Simulation summary

Task: estimate the r2SCAN+rVV10 result for RbAu3Br4 (C2/m).
Answer: magnetization M 0.00 μB per atom

Q: What does DFT-r2SCAN give for BaPtSb (P-6m2)?
A: The volume per atom is 29.9 Å^3/atom.

Task: estimate the DFT-r2SCAN result for MgMnS2 (R-3m).
Answer: ρ 3.37 g/cc, energy above the convex hull of competing phases 38 meV per atom and E_coh per atom 4.07 eV atom⁻¹

Task: estimate the r2SCAN+rVV10 result for ZrICl2 (Pmmn).
Answer: ρ 3.80 g/cc, energy above the convex hull of competing phases 16 meV per atom and E_coh per atom 4.28 eV atom⁻¹

Q: What does DFT-r2SCAN give for chalcopyrite-type BeSiP2?
A: The ρ is 2.46 g/cc, the energy above the convex hull of competing phases is -153 meV per atom and the E_coh per atom is 4.26 eV atom⁻¹.

Q: What does DFT-r2SCAN give for ThMgIn (P-62m)?
A: The volume per atom is 27.1 Å^3/atom.

Task: estimate the a test of r2SCAN+U's magnetic order (no splitting calculated) result for Ca2BiCrO6 (Cmc2_1).
Answer: mean AM spin splitting at the HSE06 level 0.000 eV

Q: What does r2SCAN+U give for Cs2AgFeCl6 (Fm-3m)?
A: The ρ is 3.91 g/cc.